With HSE06, we obtain for a Si dangling bond (backed by three Si) with added F near the interface of HfO2/SiO2 on Si(001) (model 2) (0.8 Å deep in Si, interface 1, top SiO$_{2}$/Si(001) interface) (remark: one site in one model; the site was built around H, so may be tight; a lower structure may be missing; not checked against measurements) a binding energy with respect to atomic F (positive = exothermic binding), q = 0 → 0 of 5.69 eV, an energy required to remove F as a free atom with E$_{F}$ at the top of the Si valence band of 5.64 eV, a fluorine binding energy referenced to the free atom for a Fermi level in the middle of the silicon band gap (positive when bound) of 5.69 eV and a F detachment energy to a free atom (electron chemical potential at the Si conduction band bottom, positive if bound) of 5.37 eV.

Calculations on a Zn atom (bonded to 5 O at 1.93 to 2.31 Å) in a-InZnO (In:Zn = 1:2) (defect-free, melt-quenched sample 4) with LAK on r2SCAN geometries (remark: such values missed their lab check; a learned potential made the glass) yield a C_Q(⁶⁷Zn) of -17.2 MHz.

With r²SCAN, we obtain for an O atom (bonded to 2 Ga and 1 Zn; to 1 Ga and 2 Zn without the defect; 3.66 Å from the defect) at an O vacancy (charge +2; the missing O was bonded to 4 Zn; nearest metals Zn at 2.3 Å, Zn at 2.5 Å, Zn at 2.7 Å, Zn at 2.7 Å and Ga at 3.3 Å) in a-GaZnO (Ga:Zn = 1:1) (remark: not checked against measurements; a learned potential made the glass; without the cell's charged background, about 0.2 eV higher per unit of positive charge; with the core hole its sign may differ) an O 1s XPS binding energy shift (initial-state approximation) referenced to the mean of all O sites in the defect-free film of 0.10 eV and an O 1s BE shift (initial state only, same atom, defective minus pristine) of 0.35 eV.

Calculations on a coherent, periodic (111) multilayer of perovskite-phase SrTiO$_{3}$ and BaZrO$_{3}$ (alternating blocks of 1 and 1 cation layers, unstressed cell, SG P1) with GGA-PBEsol (remark: not checked against measurements; its symmetry isn't settled) yield a lowest optical phonon frequency at q = 0 (40-atom cell, no non-analytic correction) of 21 cm-1 and a frequency of the highest zone-center optical mode (40 atoms per cell, no LO/TO splitting) of 794 cm-1.

With r²SCAN, we obtain for an In atom (neighbours O at 2.06, 2.18 and 2.18 Å; H at 1.71 Å; nearest metal In at 3.39 Å; 1.71 Å from the defect) at interstitial H (charge -1; as H on metal; nearest metals In at 1.7 Å, In at 2.5 Å, In at 3.1 Å, In at 3.3 Å and In at 3.4 Å) in a-InZnO (In:Zn = 5:1) (remark: such values missed their lab check, which had only other elements; a learned potential made the glass; usually not the lowest form at this charge; includes a lasting rearrangement of the glass) a ¹¹⁵In quadrupole coupling C_Q (eQV_zz/h) of -474 MHz and an asymmetry parameter of the nuclear quadrupole interaction of 0.08.

Calculations on an O atom (bonded to 1 In, 1 Ga and 2 Zn; 3.82 Å from the defect) at interstitial H (charge +1; as a hydroxyl; nearest metals Zn at 2.2 Å, Zn at 2.6 Å, Ga at 2.7 Å, Ga at 2.8 Å and In at 2.9 Å) in a-InGaZnO (In:Ga:Zn = 1:2:1) with r²SCAN (remark: such values missed their lab check; a learned potential made the glass) yield a ¹⁷O quadrupolar coupling constant C_Q of 1.24 MHz and an asymmetry parameter of the nuclear quadrupole interaction of 0.27.

With HSE06, we obtain for Al on Hf's site next to Si on Hf's site in HfO2 [Pca21] (charge 0, spin 1/2, about C1 symmetry, nucleus: Hf with 7 O at 2.04 to 2.25 Å, 2.25 Å from the atom with the most spin) (remark: a lower, rearranged state exists; the electron may be partly the host's own; the isotropic part lacks core polarization) an isotropic component of the ¹⁷⁷Hf hyperfine tensor of -13.6 MHz and a ¹⁷⁷Hf anisotropic hyperfine parameter b (A∥ = a + 2b) of -0.54 MHz.

With RPBE on r2SCAN geometries, we obtain for Ru-site Nb in amorphous Ru$_{80}$P$_{20}$ (averaged over the different sites) (remark: not checked against measurements; a learned potential made the glass) an E$_{sub}$ with μ_Nb and μ_Ru set to the bulk elements of -1.14 eV.

With r²SCAN, we obtain for an O atom (bonded to 2 In and 1 Ga; 3.03 Å from the defect) at interstitial H (charge -1; as H on metal; nearest metals Ga at 1.6 Å, In at 2.5 Å, Ga at 2.7 Å, Ga at 2.8 Å and In at 3.5 Å) in a-InGaO (In:Ga = 1:2) (remark: such values missed their lab check; a learned potential made the glass; usually not the lowest form at this charge; includes a lasting rearrangement of the glass) a ¹⁷O quadrupolar coupling constant C_Q of 4.00 MHz and an asymmetry parameter of the nuclear quadrupole interaction of 0.73.

Calculations on Nb-site Zn in amorphous NbN (averaged over the different sites) with r²SCAN (remark: a learned potential made the glass) yield a Zn Bader charge of 0.71 e, a Bader region volume of the Zn atom of 11.3 Å^3, a m_Zn of 0 μ_B and a distance from Zn to its nearest neighbor of 2.10 Å.

With r2SCAN+rVV10//rev-vdW-DF2, we obtain for the reaction cyclo[CH(SiI$_{3}$)CHCHCHCH]* → (Cp)* + SiI$_{3}$* on Si-terminated Mo$_{5}$Si$_{3}$(110) (remark: the same calculation in rev-vdW-DF2 missed its lab check; the barrier may be far too high, as the path may not begin at the reactant's lowest pose; DFT didn't follow the whole path) an activation energy (E$_{a}$) relative to the adsorbed reactant state of 1.05 eV and a transition-state energy referenced to the vapor-phase reactant of -0.97 eV.

Calculations on I trapped at a vacancy of Ni in Ni3Al [Pm-3m] with r²SCAN (remark: not checked against measurements; run without spin, though r2SCAN would give the crystal moments; the lowest interstitial has a host atom off its site, which may take a high barrier to reach; in the undisturbed crystal it would dissolve less, bind to vacancies much more strongly and perhaps move faster; the small cell strains the interstitial, raising its energy) yield a common logarithm of the vacancy content per matrix atom that puts half of the I in I–vacancy complexes at 100 °C of -68.8, a common logarithm of the vacancy content per matrix atom that puts half of the I in I–vacancy complexes at 400 °C of -37.8 and a common logarithm of the vacancy content per matrix atom that puts half of the I in I–vacancy complexes at 800 °C of -23.4.

With HSE06 on r2SCAN+rVV10 geometries, we obtain for tetragonal P42/nmc ZrO$_{2}$ with Ge and Ti substituting 6.25% and 6.25% of the cations, respectively (fully relaxed, single Zr$_{28}$Ge$_{2}$Ti$_{2}$O$_{64}$ SQS) (remark: not checked against measurements) a calculated energy gap (counting any defect levels) of 4.64 eV.

With HSE06 on r2SCAN geometries, we obtain for interstitial O at the core of the basal 30° Shockley partial dislocation with C core atoms in SiC [P6$_{3}$mc] (4H polytype, Burgers vector 1/3⟨1-100⟩, line along ⟨11-20⟩, glide plane (0001), core structure: glide set, with its core atoms paired along the line, one defect per 12.3 Å of line) (remark: the same calculation in r2SCAN missed its lab check in Si; the core shifts or is rebuilt, so it depends on the defects' spacing) a defect–dislocation binding energy at E$_{F}$ = E$_{V}$ + 0.46 eV, positive for attraction of 4.26 eV and a defect–dislocation binding energy at E$_{F}$ = E$_{V}$ + 2.39 eV, positive for attraction of 3.34 eV.

Calculations on Al on Hf's site next to F on O's site in HfZrO4 [Pc] (polar orthorhombic phase, Hf and Zr in alternate (001) planes, charge -1, spin 1/2, on the O site with 2 Hf and 1 Zr at a mean 2.11 Å, about C1 symmetry, nucleus: Zr with 7 O at 2.04 to 2.30 Å, 3.55 Å from the atom with the most spin) with PBEsol on HSE06 geometries (remark: hardly checked against measurements for such a metal; the orbital term is left out, and may be large; the isotropic part lacks core polarization) yield a ⁹¹Zr dipolar hyperfine term T (A∥ = a$_{iso}$ + 2T) of 0.58 MHz.

With HSE06, we obtain for the (O$_\text{N}$–Sc$_\text{Al}$) defect complex in AlN (charge 0, spin 1/2, about C1 symmetry, nucleus: Sc with 3 N at 2.02 to 2.13 Å and 1 O at 2.14 Å, part of the defect and with the most spin) (remark: not checked against measurements) a ⁴⁵Sc quadrupolar coupling constant C$_{Q}$ of 22.9 MHz and a nuclear quadrupole coupling asymmetry η of 0.53.

Calculations on the [1-12] step on the (110) surface of Rh [Fm-3m] (obtained from the unreconstructed stepped (5 3 -1) surface with single-layer steps and 4.4 Å terraces) with GGA-PBEsol (remark: the same calculation in r2SCAN+rVV10 missed its lab check) yield a ledge formation energy per edge repeat unit of 324 meV and a step energy per unit length of 70.0 meV/Å.

With HSE06, we obtain for interstitial H near the interface of SiO2 on Si(001) (model 2) (1.1 Å into the Si from interface 1, bonded to 2 Si at charge +1, bonded to 1 Si at charge -1) (remark: one site in one model; a metastable level; includes a wider rearrangement of the stack; this method missed its lab check) an ε(+1/0) − E$_{VBM}$, Si of 0.87 eV, a distance of the (+1/0) trap level below E$_{C}$ of Si of 0.25 eV, a +1/0 CTL referenced to the VBM of amorphous SiO$_{2}$ of 4.64 eV and a separation between the amorphous SiO$_{2}$ conduction-band edge and the +1/0 trap level, E$_{C}$ − E$_{t}$ of 2.83 eV.

Calculations on the reaction HfCp2* → Hf(Cp)* + (Cp)* on Hf/N-terminated HfN(100) with RPBE//rev-vdW-DF2 (remark: DFT didn't follow the whole path) yield an activation energy (E$_{a}$) relative to the adsorbed reactant state of 0.74 eV.

Calculations on the (Mg$_\text{Zr}$–Ta$_\text{Zr}$) defect complex in m-ZrO$_{2}$ (charge -2, spin 1/2, about C1 symmetry, nucleus: Zr with 7 O at 2.06 to 2.28 Å, 3.45 Å from the atom with the most spin) with r2SCAN on HSE06 geometries yield a local spin population from Voronoi analysis of 0.017 electrons.

With detailed balance with unit sticking on optB88-vdW//rev-vdW-DF2, we obtain for SiF2I2 adsorbed on Mo/Si-terminated tetragonal MoSi2(110) (remark: the same calculation in rev-vdW-DF2 missed its lab check on binding energies) a log₁₀ of the desorption rate coefficient in s⁻¹ at 200 °C of -5.7, a log₁₀ of the desorption rate coefficient in s⁻¹ at 300 °C of -1.8 and a log₁₀ of the desorption rate coefficient in s⁻¹ at 400 °C of 1.0.

Calculations on an O atom (bonded to 1 In, 1 Ga and 1 Zn; 3.97 Å from the defect) at an O vacancy holding one H (charge +1; as H on metal; the missing O was bonded to 1 In, 1 Ga and 1 Zn; nearest metals Ga at 1.9 Å, Zn at 2.2 Å, Zn at 2.7 Å, In at 3.0 Å and Ga at 3.7 Å) in a-InGaZnO (In:Ga:Zn = 2:1:2) with LAK on r2SCAN geometries (remark: such values missed their lab check; a learned potential made the glass; the sign means little, as η is near 1) yield a ¹⁷O quadrupolar coupling constant C_Q of -3.47 MHz.

Calculations on a Nb monomer at a close-packed step on V(110) with GGA-PBEsol (remark: the same calculation in r2SCAN+rVV10 missed its lab check on metal adatoms) yield an atomic adsorption energy at the ascending step edge, relative to the free atom (negative if bound) of -7.559 eV.

With HSE06, we obtain for V_O–N complex near the a-Al$_{2}$O$_{3}$/a-InGaZnO$_{4}$ interface (a-InGaZnO$_{4}$ side of interface 1, d = 6.4 Å) (remark: one site in one model; the defect moves or rebonds away from this site; a lower structure may be missing; the passivant doesn't stay bonded at the defect; includes a wider rearrangement of the stack; an unsure charge correction; its depth differs with its charge; not checked against measurements) a N binding energy with E$_{F}$ at the valence band edge of a-InGaZnO$_{4}$ (free-atom reference, positive = bound) of 7.41 eV and a detachment energy of nitrogen as a free atom when the Fermi level lies at midgap of amorphous InGaZnO$_{4}$ of 3.47 eV.